rocksalt magnesium oxide, Au atom occupying a Mg lattice site (Au_{Mg}), net spin 0 μB at charge +3 and 1 μB at charge +2 by HISS → mass-weighted structural difference ΔQ = (Σ m_i ΔR_i²)^½ between charge states +3 and +2 1.57 amu^½ Å, largest atom displacement on changing charge state, +3/+2 0.23 Å
near-interface oxygen interstitial in a-HfO₂/ML-MoS₂, 0.4 Å into the monolayer MoS2 from interface 1, bonded to 3 Hf at charge +1, bonded to 3 Hf at charge -2 by HSE06+D3(BJ) (remark: one site in one model; includes a wider rearrangement of the stack; the defect moves or rebonds away from this site; not converged with the cell's size; its depth differs with its charge; this method missed its lab check; includes rebonding) → mass-weighted atomic displacement on charge capture or emission, ΔQ (0/-2) 16.7 amu^½ Å
HfO2 (Pca21), N on O's site, on the O site with 3 Hf neighbours at a mean 2.10 Å, net spin 0 μB at charge +1 and 1 μB at charge 0 by r2SCAN → mass-weighted structural difference ΔQ = (Σ m_i ΔR_i²)^½ between charge states +1 and 0 6.01 amu^½ Å, largest atom displacement on changing charge state, +1/0 0.80 Å
wurtzite AlN (P63mc), As on Al's site, net spin 1 μB at charge +1 and 0 μB at charge 0 by HSE06 (remark: one charge is never the lowest (negative U)) → mass-weighted structural difference ΔQ = (Σ m_i ΔR_i²)^½ between charge states +1 and 0 4.34 amu^½ Å, largest atom displacement on changing charge state, +1/0 0.84 Å
O interstitial near the amorphous HfO₂/amorphous Al₂O₃ interface, 1.5 Å into the amorphous Al2O3 from interface 1, bonded to 2 O at charge +2, bonded to 2 Al + 1 Hf at charge -2 by HSE06 (remark: one site in one model; not converged with the cell's size; this method missed its lab check; includes rebonding) → mass-weighted atomic displacement on charge capture or emission, ΔQ (0/-2) 16.1 amu^½ Å
4H-silicon carbide (P6₃mc), complex formed by a vanadium atom occupying a Si lattice site and a Cl atom occupying a C lattice site, on the quasi-cubic site of C and the quasi-cubic site of Si, net spin 3 μB at charge +1 and 2 μB at charge 0 by HSE06 (remark: the spin is unsure; depends on the cell's size) → mass-weighted structural difference ΔQ = (Σ m_i ΔR_i²)^½ between charge states +1 and 0 1.04 amu^½ Å, largest atom displacement on changing charge state, +1/0 0.14 Å
Sb on Si's site near the interface of SiO2 on Si(001) (model 3), 1.2 Å into the amorphous SiO2 from interface 2, at a site bonded to 4 O by HSE06 (remark: one site in one model; includes a wider rearrangement of the stack; not converged with the cell's size; this method missed its lab check; includes rebonding) → mass-weighted atomic displacement on charge capture or emission, ΔQ (0/-1) 21.5 amu^½ Å
zincblende zinc selenide (F4̄3m), Zn-site vacancy (V_{Zn}), net spin 1 μB at charge -1 and 0 μB at charge -2 by DD-r2SCAN → mass-weighted structural difference ΔQ = (Σ m_i ΔR_i²)^½ between charge states -1 and -2 3.70 amu^½ Å, largest atom displacement on changing charge state, -1/-2 0.23 Å
rutile germanium dioxide (P4₂/mnm), Co atom occupying a Ge lattice site (Co_{Ge}), net spin 0 μB at charge -1 and 1 μB at charge -2, in a metastable form at charge -2 by HSE06 (remark: a lower electronic state was found) → mass-weighted structural difference ΔQ = (Σ m_i ΔR_i²)^½ between charge states -1 and -2 1.22 amu^½ Å, largest atom displacement on changing charge state, -1/-2 0.11 Å
monoclinic ZrO2 (P21/c), Sb on Zr's site, net spin 1 μB at charge 0 and 0 μB at charge -1 by r2SCAN (remark: one charge is never the lowest (negative U)) → mass-weighted structural difference ΔQ = (Σ m_i ΔR_i²)^½ between charge states 0 and -1 2.07 amu^½ Å, largest atom displacement on changing charge state, 0/-1 0.19 Å
rutile titanium dioxide, Ti-site vacancy (V_{Ti}), net spin 1 μB at charge -3 and 0 μB at charge -4 by HSE06 (remark: one charge is never the lowest (negative U); an unsure charge correction; depends on the cell's size) → mass-weighted structural difference ΔQ = (Σ m_i ΔR_i²)^½ between charge states -3 and -4 3.26 amu^½ Å, largest atom displacement on changing charge state, -3/-4 0.24 Å
an O vacancy near the interface of amorphous Al2O3 on β-Ga2O3(-201), 5.0 Å into the amorphous Al2O3 from interface 1, at a site bonded to 3 Al by HSE06 (remark: one site in one model; one charge is only metastable; a lower structure may be missing; this method missed its lab check; includes rebonding) → mass-weighted atomic displacement on charge capture or emission, ΔQ (+2/0) 9.2 amu^½ Å
diamond cubic silicon, Pt interstitial (Ptᵢ), net spin 1 μB at charge +1 and 0 μB at charge 0 by r2SCAN (remark: one charge would lose its carrier to a band; depends on the cell's size) → mass-weighted structural difference ΔQ = (Σ m_i ΔR_i²)^½ between charge states +1 and 0 0.62 amu^½ Å, largest atom displacement on changing charge state, +1/0 0.04 Å
diamond (carbon), vacancy-Mg pair (V_{C}–Mg_{C}), net spin 1 μB at charge +1 and 0 μB at charge 0 by HSE06 (remark: the spin is unsure; may be a broken-symmetry spin state) → mass-weighted structural difference ΔQ = (Σ m_i ΔR_i²)^½ between charge states +1 and 0 0.37 amu^½ Å, largest atom displacement on changing charge state, +1/0 0.04 Å
h-BN (P63/mmc), O on N's site, net spin 0 μB at charge +1 and 1 μB at charge 0 by HISS → mass-weighted structural difference ΔQ = (Σ m_i ΔR_i²)^½ between charge states +1 and 0 2.05 amu^½ Å, largest atom displacement on changing charge state, +1/0 0.36 Å
β-silicon nitride (P6₃/m), C-C pair (C_{Si}–C_{Si}), net spin 1 μB at charge -1 and 0 μB at charge -2, in a metastable form at charge -1 by r2SCAN (remark: one charge is never the lowest (negative U)) → mass-weighted structural difference ΔQ = (Σ m_i ΔR_i²)^½ between charge states -1 and -2 0.81 amu^½ Å, largest atom displacement on changing charge state, -1/-2 0.08 Å
wurtzite gallium nitride, vacancy-Al pair (V_{Ga}–Al_{Ga}), net spin 3 μB at charge 0 and 2 μB at charge -1 by DD-r2SCAN (remark: the spin is unsure) → mass-weighted structural difference ΔQ = (Σ m_i ΔR_i²)^½ between charge states 0 and -1 1.73 amu^½ Å, largest atom displacement on changing charge state, 0/-1 0.13 Å
beta-gallium oxide (C2/m), vacancy-Mg pair (V_{Ga}–Mg_{Ga}), on the Ga site with 4 O neighbours at a mean 1.84 Å and the Ga site with 4 O neighbours at a mean 1.84 Å, net spin 1 μB at charge +1 and 2 μB at charge 0, in a metastable form at charge 0 by DD-r2SCAN (remark: the same atoms are lower as another defect; one charge is never the lowest (negative U); the pair isn't bound at some charges) → mass-weighted structural difference ΔQ = (Σ m_i ΔR_i²)^½ between charge states +1 and 0 4.16 amu^½ Å, largest atom displacement on changing charge state, +1/0 0.64 Å
α-alumina, Au atom occupying an Al lattice site (Au_{Al}), net spin 1 μB at charge +1 and 2 μB at charge 0 by HSE06 → mass-weighted structural difference ΔQ = (Σ m_i ΔR_i²)^½ between charge states +1 and 0 1.83 amu^½ Å, largest atom displacement on changing charge state, +1/0 0.13 Å
wurtzite zinc oxide (P6₃mc), Re atom occupying a Zn lattice site (Re_{Zn}), net spin 2 μB at charge +3 and 3 μB at charge +2 by HSE06 → mass-weighted structural difference ΔQ = (Σ m_i ΔR_i²)^½ between charge states +3 and +2 4.12 amu^½ Å, largest atom displacement on changing charge state, +3/+2 0.24 Å
B interstitial near the amorphous SiO₂/amorphous InGaZnO₄ interface, 0.6 Å into the amorphous SiO2 from interface 2, bonded to 3 O at charge +3, bonded to 3 O at charge +1 by HSE06 (remark: one site in one model; one charge is only metastable; includes a wider rearrangement of the stack; the defect moves or rebonds away from this site; not converged with the cell's size; an unsure charge correction; this method missed its lab check; includes rebonding) → mass-weighted atomic displacement on charge capture or emission, ΔQ (+3/+2) 30.3 amu^½ Å
zinc-blende GaP (F-43m), Pd on Ga's site, net spin 2 μB at charge -1 and 1 μB at charge -2 by r2SCAN (remark: the spin is unsure) → mass-weighted structural difference ΔQ = (Σ m_i ΔR_i²)^½ between charge states -1 and -2 2.18 amu^½ Å, largest atom displacement on changing charge state, -1/-2 0.09 Å
cassiterite (tin dioxide), Al atom occupying a Sn lattice site (Al_{Sn}), net spin 2 μB at charge +1 and 1 μB at charge 0 by HISS → mass-weighted structural difference ΔQ = (Σ m_i ΔR_i²)^½ between charge states +1 and 0 3.32 amu^½ Å, largest atom displacement on changing charge state, +1/0 0.20 Å
cubic Y2O3 (Ia-3), Zn on Y's site, on the Y site with 6 O neighbours at a mean 2.28 Å, net spin 0 μB at charge -1 and 1 μB at charge -2 by HISS (remark: it has rearranged away from the named sites; one charge is never the lowest (negative U)) → mass-weighted structural difference ΔQ = (Σ m_i ΔR_i²)^½ between charge states -1 and -2 5.42 amu^½ Å, largest atom displacement on changing charge state, -1/-2 0.61 Å